Calculated properties

Within r2SCAN, orthorhombic WNb$_{14}$Ta (No. 65) is found to have an absorption of a small sphere in water (400 to 700 nm) of 13 μm²/μm³ and an absorption of a small sphere in water (700 to 1350 nm) of 4.8 μm²/μm³.

Within r2SCAN, tetragonal Co$_2$Fe$_2$V$_2$GeSi (No. 115) is found to have an absorption of a small sphere in water (400 to 700 nm) of 6.8 μm²/μm³ and an absorption of a small sphere in water (700 to 1350 nm) of 1.9 μm²/μm³.

tetragonal Cu$_2$ScSr (No. 123) was studied in r2SCAN, where its absorption of a small sphere in water (400 to 700 nm) equals 26 μm²/μm³ and its absorption of a small sphere in water (700 to 1350 nm) equals 10 μm²/μm³.

Within r2SCAN, MgHf2 (I4/mmm) is found to have an absorption of a small sphere in water (400 to 700 nm) of 13 μm²/μm³ and an absorption of a small sphere in water (700 to 1350 nm) of 4.3 μm²/μm³.